Computed values

Compound	Space group	Functional	V/N [Å³ per atom]
orthorhombic MgPb<sub>2</sub>S<sub>2</sub>Se	Immm, #71	SevenNet-l3i5 (machine-learned potential)	24.9
tetragonal ZrNi<sub>2</sub>P<sub>2</sub>	I4/mmm, #139	PBEsol	12.7